We ran HSE06-D3(BJ)//r2SCAN+rVV10 on the etch step (*O)3Si(CH3) + H2O(g) → (*O)3Si(OH) + CH4(g) (H2O replacing CH3) on a-SiO2 (4.1 Si-CH3/nm²) (at the silicon atom originally bound to oxygen at 1.61, 1.64 and 1.66 Å and to carbon at 1.84 Å, with the 1.84 Å bond being cleaved, 1.45 nm² slab model) (remark: r2SCAN+rVV10 missed its lab check on barriers; may include the release of crowding strain; one patch of a glass that a learned potential made; one site of one small amorphous model) and found that its intrinsic activation barrier (referenced to the adsorbed reactants) is 2.27 eV, its ETS (relative to separated reactants) is 1.89 eV and its reverse activation energy relative to the adsorbed products is 3.16 eV.
We ran HSE06-D3(BJ)//r2SCAN+rVV10 on the etch step (*Si)SiCl3 + HCl(g) → *SiH + SiCl4(g) (HCl breaking the last Si-Si back bond) on Si(111), with one H on each top Si atom (1.15 nm² cell) (remark: r2SCAN+rVV10 missed its lab check on barriers) and found that its ΔE‡ relative to the adsorbed state is 2.25 eV, its ETS relative to the separated reactants is 2.02 eV, its reverse activation energy from the adsorbed products is 2.50 eV and its maximum energy climb along the path through desorption, from any state to a later one is 2.25 eV.
When the reaction N-H* + Hf(NEtMe)4 → N-Hf(NEtMe)3* + HNEtMe (Hf(NEtMe)4 = tetrakis(ethylmethylamido)hafnium) on amorphous Si3N4 with 4.3 NH2 and 4.3 NH per nm² (2.33 nm² cell) is calculated with HSE06-D3(BJ)//r2SCAN+rVV10 (remark: r2SCAN+rVV10 missed its lab check on barriers; its edge-sharing tetrahedra may be unusually reactive; one patch of a glass that a learned potential made; the slab has a lower form), the ΔE‡ (from the adsorbed state) is 0.46 eV and the apparent activation energy relative to the separated reactants is -0.90 eV.
We ran RPBE//r2SCAN+rVV10 on the etch step (*Ge)(*Si)(*SiCl)GeCl + HCl(g) → (*Ge)(*Si)GeCl2 + *SiHCl (HCl breaking the Ge-Si dimer bond) on chlorine-passivated Si0.5Ge0.5(100)-2×1 surface with a single Cl bonded to every dimer atom (at the Ge that starts bonded to Cl at 2.16, Si at 2.41, Si at 2.47 and Ge at 2.44 Å, whose 2.47 Å bond breaks, 1.22 nm² cell) (remark: r2SCAN+rVV10 missed its lab check on barriers; a lower path may exist; one random arrangement of the alloy) and found that its intrinsic activation barrier (referenced to the adsorbed reactants) is 2.29 eV, its ETS (relative to separated reactants) is 2.33 eV, its Ea,rev is 1.31 eV and its ΔE‡_overall (maximum of Ej − Ei with state j after state i) is 2.33 eV.